Computed values

r2SCAN+rVV10 gives AlMe adsorbed on α-cristobalite SiO2(101) with 4.9 single silanols per nm² (molecular adsorbate, areal density 0.61 nm⁻²) a deformation energy of the substrate of 0.36 eV, an E$_{def}$(adsorbate) of 0.01 eV, an interaction energy between the deformed adsorbate and the deformed surface of -1.26 eV, a nonlocal dispersion contribution to the adsorption energy of -0.18 eV, an adsorption ΔZPE of 0.08 eV and a highest harmonic wavenumber of the adsorbate of 3060 cm-1.

r2SCAN+rVV10 gives MgCp2 adsorbed on bare Si0.5Ge0.5(100), with buckled dimers (p(2×2)) (molecular adsorbate, areal density 0.82 nm⁻²) (remark: partly dissociated, with a bond stretched by over 18%; one random arrangement of the alloy) a deformation energy of the substrate of 0.88 eV, an E$_{def}$(adsorbate) of 3.43 eV, an interaction energy between the deformed adsorbate and the deformed surface of -6.25 eV and a nonlocal dispersion contribution to the adsorption energy of -0.59 eV.

r2SCAN+rVV10 gives HfCp(NMe2)3 adsorbed on Si(100)-(2×1), with one OH and one H on each dimer, and every OH on the same side of the row (molecular adsorbate, areal density 0.85 nm⁻²) a deformation energy of the substrate of 0.32 eV, an E$_{def}$(adsorbate) of 0.17 eV, an interaction energy between the deformed adsorbate and the deformed surface of -1.46 eV and a nonlocal dispersion contribution to the adsorption energy of -0.61 eV.

r2SCAN+rVV10 predicts that SiMe3(NMe2) adsorbed on amorphous HfO2 with 6.7 OH per nm² (molecular adsorbate, areal density 0.84 nm⁻²) (remark: one small patch, and a learned potential made the glass) has a deformation energy of the substrate of 0.30 eV, an E$_{def}$(adsorbate) of 0.21 eV, an interaction energy between the deformed adsorbate and the deformed surface of -1.69 eV and a nonlocal dispersion contribution to the adsorption energy of -0.69 eV.

r2SCAN+rVV10 gives adsorption system of Ge$_{2}$H$_{6}$ on hydroxylated Al$_{2}$O$_{3}$(0001) (α phase), 15.3 bridging OH nm^-2 (molecular adsorbate, areal density 0.73 nm⁻²) a deformation energy of the substrate of 0.00 eV, an E$_{def}$(adsorbate) of 0.03 eV, an interaction energy between the deformed adsorbate and the deformed surface of -0.43 eV and a nonlocal dispersion contribution to the adsorption energy of -0.25 eV.

r2SCAN+rVV10 predicts that benzene adsorbed on amorphous Si3N4 with 4.3 NH2 and 4.3 NH per nm² (molecular adsorbate, areal density 0.86 nm⁻²) (remark: one small patch, and a learned potential made the glass; the surface is metastable, as it has a lower form) has a deformation energy of the substrate of 0.02 eV, an E$_{def}$(adsorbate) of 0.00 eV, an interaction energy between the deformed adsorbate and the deformed surface of -0.55 eV and a nonlocal dispersion contribution to the adsorption energy of -0.31 eV.

r2SCAN+rVV10 predicts that ReF$_{6}$ adsorbed on the clean Cu(111) surface (molecular adsorbate, areal density 1.14 nm⁻²) has a deformation energy of the substrate of 0.06 eV, an E$_{def}$(adsorbate) of 0.88 eV, an interaction energy between the deformed adsorbate and the deformed surface of -2.72 eV and a nonlocal dispersion contribution to the adsorption energy of -0.35 eV.

r2SCAN+rVV10 predicts that SiMe3Cl adsorbed on bare rutile SnO2(110) (molecular adsorbate, areal density 0.78 nm⁻²) (remark: at best metastable, as a reacted form is lower in r2SCAN+rVV10) has a deformation energy of the substrate of 0.12 eV, an E$_{def}$(adsorbate) of 0.13 eV, an interaction energy between the deformed adsorbate and the deformed surface of -1.55 eV and a nonlocal dispersion contribution to the adsorption energy of -0.46 eV.